1. amorphous In-Ga-Zn oxide (In:Ga:Zn = 2:3:1), O atom (bonded to 2 In and 1 Ga; 2.99 Å from the defect) at an O vacancy (charge +2; the missing O was bonded to 1 In, 1 Ga and 1 Zn; nearest metals Zn at 1.7 Å, Ga at 1.9 Å, In at 2.3 Å, Ga at 3.5 Å and Ga at 3.8 Å): LAK on r2SCAN geometries (remark: such values missed their lab check; a learned potential made the glass) quadrupole coupling C_Q of ¹⁷O 3.14 MHz
2. amorphous indium zinc oxide with an atomic In:Zn ratio of 1:1, O atom (bonded to 1 In and 2 Zn; 3.07 Å from the defect) at an O vacancy holding one H (charge -1; as H on metal; the missing O was bonded to 1 In and 2 Zn; nearest metals Zn at 1.7 Å, In at 1.9 Å, Zn at 2.0 Å, Zn at 3.1 Å and Zn at 3.4 Å): HSE06 on r2SCAN geometries (remark: such values missed their lab check; a learned potential made the glass; it may ionize in a larger cell; metals trap two of the electrons, and in HSE06 such forms are almost never as stable as charge +1) quadrupole coupling C_Q of ¹⁷O 4.97 MHz
3. amorphous indium zinc oxide with an atomic In:Zn ratio of 1:2, O atom (bonded to 2 In and 2 Zn; 3.56 Å from the defect) at an O vacancy holding one H (charge -1; as H on metal; the missing O was bonded to 4 Zn; nearest metals Zn at 1.7 Å, Zn at 1.8 Å, Zn at 2.3 Å, Zn at 3.2 Å and Zn at 3.4 Å): r2SCAN (remark: such values missed their lab check; a learned potential made the glass; it may ionize in a larger cell; metals trap two of the electrons, and in HSE06 such forms are almost never as stable as charge +1; includes a lasting rearrangement of the glass) quadrupole coupling C_Q of ¹⁷O 2.03 MHz, field-gradient asymmetry η 0.37
4. amorphous In-Ga-Zn-O (In:Ga:Zn = 2:1:3), O atom (bonded to 2 In and 2 Ga; 2.36 Å from the defect) at interstitial H (charge -1; as a hydroxyl; nearest metals Zn at 2.3 Å, Zn at 2.4 Å, Ga at 2.7 Å, Zn at 2.9 Å and Ga at 3.0 Å): r2SCAN (remark: such values missed their lab check; a learned potential made the glass; it may ionize in a larger cell; metals trap two of the electrons, and in HSE06 such forms are almost never as stable as charge +1) quadrupole coupling C_Q of ¹⁷O -3.67 MHz, field-gradient asymmetry η 0.85
5. amorphous indium gallium oxide with an atomic In:Ga ratio of 2:1, O atom (bonded to 2 In and 1 Ga; 2.89 Å from the defect) at an O vacancy (charge +2; the missing O was bonded to 3 In and 1 Ga; nearest metals Ga at 1.8 Å, In at 2.1 Å, In at 2.1 Å, In at 2.6 Å and Ga at 3.8 Å): HSE06 on r2SCAN geometries (remark: such values missed their lab check; a learned potential made the glass; includes a lasting rearrangement of the glass; the sign means little, as η is near 1) quadrupole coupling C_Q of ¹⁷O 4.96 MHz
6. amorphous indium zinc oxide with an atomic In:Zn ratio of 1:3, O atom (bonded to 3 In and 1 Zn; 3.50 Å from the defect) at an O vacancy with one H 2.4 Å away (charge -1; as H on metal; the missing O was bonded to 1 In and 3 Zn; the metals nearest to the vacant site are In at 1.7 Å, Zn at 1.8 Å, Zn at 2.0 Å, Zn at 2.3 Å and In at 3.3 Å): LAK on r2SCAN geometries (remark: such values missed their lab check; a learned potential made the glass; it may ionize in a larger cell; metals trap two of the electrons, and in HSE06 such forms are almost never as stable as charge +1) quadrupole coupling C_Q of ¹⁷O 3.74 MHz
7. amorphous phase of InGaZnO$_4$ (270 K/ps quench), O atom (of a hydroxyl; neighbours Zn at 2.04 Å (which has 4 O), In at 2.15 Å (5 O), In at 2.28 Å (4 O); H at 1.005 Å; 1.01 Å from the defect) at interstitial H (charge -1; as a hydroxyl; nearest metals In at 2.4 Å, In at 2.6 Å, Zn at 2.6 Å, Zn at 2.8 Å and Ga at 2.9 Å): r2SCAN (remark: such values missed their lab check; a learned potential made the glass; it may ionize in a larger cell; metals trap two of the electrons, and in HSE06 such forms are almost never as stable as charge +1; includes a lasting rearrangement of the glass; the sign means little, as η is near 1) quadrupole coupling C_Q of ¹⁷O -3.82 MHz, field-gradient asymmetry η 0.96
8. amorphous gallium zinc oxide with an atomic Ga:Zn ratio of 1:1, O atom (bonded to 2 Ga and 1 Zn; 2.80 Å from the defect) at an O vacancy holding two H (charge 0; as two H on metals; the missing O was bonded to 2 Ga and 1 Zn; nearest metals Ga at 1.7 Å, Ga at 2.0 Å, Zn at 2.4 Å, Zn at 3.0 Å and Zn at 3.3 Å): LAK on r2SCAN geometries (remark: such values missed their lab check; a learned potential made the glass) quadrupole coupling C_Q of ¹⁷O 4.91 MHz
9. amorphous indium gallium oxide with an atomic In:Ga ratio of 1:5, O atom (bonded to 3 Ga; 2.73 Å from the defect) at an O vacancy (charge 0; the missing O was bonded to 3 Ga; nearest metals Ga at 1.5 Å, Ga at 1.6 Å, Ga at 2.1 Å, Ga at 3.3 Å and Ga at 3.4 Å): r2SCAN (remark: such values missed their lab check; a learned potential made the glass) quadrupole coupling C_Q of ¹⁷O 5.38 MHz, field-gradient asymmetry η 0.36
10. amorphous In-Ga-Zn oxide (In:Ga:Zn = 1:4:1), O atom (bonded to 1 In and 2 Ga at 1.85 to 2.04 Å), defect-free, quenched sample 7: r2SCAN (remark: such values missed their lab check; a learned potential made the glass) quadrupole coupling C_Q of ¹⁷O 5.51 MHz, field-gradient asymmetry η 0.44
11. amorphous In-Ga-Zn-O (In:Ga:Zn = 3:2:1), O atom (bonded to 2 In and 2 Ga; 2.74 Å from the defect) at an O vacancy with two H 2.1 and 4.1 Å away (charge +2; as one H on metal and a hydroxyl; the missing O was bonded to 1 In and 2 Ga; the metals nearest to the vacant site are Ga at 2.4 Å, In at 2.5 Å, Ga at 2.6 Å, In at 3.2 Å and In at 3.3 Å): HSE06 on r2SCAN geometries (remark: such values missed their lab check; a learned potential made the glass) quadrupole coupling C_Q of ¹⁷O -3.05 MHz
12. amorphous gallium zinc oxide with an atomic Ga:Zn ratio of 1:5, O atom (bonded to 4 Zn; 3.62 Å from the defect) at an O vacancy (charge 0; the missing O was bonded to 1 Ga and 3 Zn; nearest metals Zn at 1.5 Å, Zn at 1.6 Å, Zn at 1.6 Å, Ga at 2.6 Å and Zn at 3.2 Å): LAK on r2SCAN geometries (remark: such values missed their lab check; a learned potential made the glass) quadrupole coupling C_Q of ¹⁷O 2.69 MHz
13. amorphous gallium zinc oxide with an atomic Ga:Zn ratio of 5:1, O atom (bonded to 2 Ga; 3.73 Å from the defect) at interstitial H (charge -1; as a hydroxyl; nearest metals Ga at 2.4 Å, Ga at 2.5 Å, Ga at 2.8 Å, Ga at 3.0 Å and Ga at 3.2 Å): HSE06 on r2SCAN geometries (remark: such values missed their lab check; a learned potential made the glass; metals trap two of the electrons; includes a lasting rearrangement of the glass) quadrupole coupling C_Q of ¹⁷O 4.74 MHz
14. amorphous indium gallium oxide with an atomic In:Ga ratio of 1:2, O atom (bonded to 1 In and 2 Ga; 3.29 Å from the defect) at an O vacancy (charge +2; the missing O was bonded to 3 Ga; nearest metals Ga at 2.1 Å, Ga at 2.4 Å, Ga at 2.5 Å, In at 3.2 Å and Ga at 3.3 Å): LAK on r2SCAN geometries (remark: such values missed their lab check; a learned potential made the glass) quadrupole coupling C_Q of ¹⁷O 4.94 MHz
15. amorphous In-Ga-Zn-O (In:Ga:Zn = 10:1:1), O atom (bonded to 4 In at 2.14 to 2.43 Å), defect-free, quenched sample 5: r2SCAN (remark: such values missed their lab check; a learned potential made the glass) quadrupole coupling C_Q of ¹⁷O -2.12 MHz, field-gradient asymmetry η 0.43
16. amorphous indium zinc oxide with an atomic In:Zn ratio of 2:1, O atom (bonded to 2 In and 2 Zn; 3.02 Å from the defect) at two interstitial H from a split H2 (charge 0; as one H on metal and a hydroxyl; the metals nearest to either H are Zn at 1.6 Å, Zn at 2.4 Å, In at 2.5 Å, Zn at 2.6 Å and In at 2.7 Å): r2SCAN (remark: such values missed their lab check; a learned potential made the glass) quadrupole coupling C_Q of ¹⁷O -2.06 MHz, field-gradient asymmetry η 0.86
17. amorphous In-Ga-Zn-O (In:Ga:Zn = 5:1:6), O atom (bonded to 1 Ga and 2 Zn at 1.82 to 1.94 Å), defect-free, quenched sample 5: r2SCAN (remark: such values missed their lab check; a learned potential made the glass) quadrupole coupling C_Q of ¹⁷O 5.28 MHz, field-gradient asymmetry η 0.25
18. amorphous In-Ga-Zn-O (In:Ga:Zn = 1:1:2), O atom (bonded to 1 Ga and 3 Zn at 1.94 to 2.13 Å), defect-free, quenched sample 8: r2SCAN (remark: such values missed their lab check; a learned potential made the glass) quadrupole coupling C_Q of ¹⁷O -2.88 MHz, field-gradient asymmetry η 0.64
19. amorphous-phase Ga$_2$O$_3$, O atom (bonded to 3 Ga; 3.91 Å from the defect) at interstitial H (charge +1; as a hydroxyl; nearest metals Ga at 2.4 Å, Ga at 2.4 Å, Ga at 2.6 Å, Ga at 2.7 Å and Ga at 3.4 Å): HSE06 on r2SCAN geometries (remark: such values missed their lab check; a learned potential made the glass) quadrupole coupling C_Q of ¹⁷O 5.77 MHz
20. amorphous In-Ga-Zn oxide (In:Ga:Zn = 5:1:3), O atom (bonded to 3 In and 1 Zn; 2.88 Å from the defect) at an O vacancy (charge +2; the missing O was bonded to 2 In and 2 Zn; nearest metals Zn at 2.4 Å, In at 2.6 Å, Zn at 2.6 Å, In at 2.7 Å and In at 3.3 Å): HSE06 on r2SCAN geometries (remark: such values missed their lab check; a learned potential made the glass; includes a lasting rearrangement of the glass) quadrupole coupling C_Q of ¹⁷O -2.26 MHz
21. amorphous In-Ga-Zn-O (In:Ga:Zn = 1:3:6), O atom (bonded to 1 In, 1 Ga and 1 Zn; 3.24 Å from the defect) at interstitial H (charge -1; as a hydroxyl; nearest metals Zn at 2.6 Å, Zn at 2.7 Å, Zn at 2.9 Å, Ga at 3.0 Å and In at 3.2 Å): HSE06 on r2SCAN geometries (remark: such values missed their lab check; a learned potential made the glass; it may ionize in a larger cell; metals trap two of the electrons, and in HSE06 such forms are almost never as stable as charge +1) quadrupole coupling C_Q of ¹⁷O 5.41 MHz
22. amorphous Ga-Zn oxide (Ga:Zn = 2:1), O atom (bonded to 1 Ga and 2 Zn; to 2 Ga and 2 Zn without the defect; 2.16 Å from the defect) at interstitial H (charge +1; as a hydroxyl; nearest metals Ga at 2.5 Å, Zn at 2.6 Å, Ga at 3.2 Å, Zn at 3.3 Å and Ga at 3.3 Å): HSE06 on r2SCAN geometries (remark: such values missed their lab check; a learned potential made the glass; includes a lasting rearrangement of the glass; the sign means little, as η is near 1) quadrupole coupling C_Q of ¹⁷O 3.31 MHz
23. amorphous In-Ga-Zn-O (In:Ga:Zn = 1:1:4), O atom (bonded to 3 In at 2.08 to 2.11 Å), defect-free, quenched sample 5: HSE06 on r2SCAN geometries (remark: such values missed their lab check; a learned potential made the glass) quadrupole coupling C_Q of ¹⁷O 4.13 MHz
24. amorphous In-Ga-Zn oxide (In:Ga:Zn = 1:3:2), O atom (bonded to 2 In and 2 Ga; 3.81 Å from the defect) at interstitial H (charge +1; as a hydroxyl; nearest metals Ga at 2.4 Å, Ga at 2.5 Å, Ga at 2.5 Å, Zn at 2.6 Å and In at 3.1 Å): HSE06 on r2SCAN geometries (remark: such values missed their lab check; a learned potential made the glass) quadrupole coupling C_Q of ¹⁷O 4.48 MHz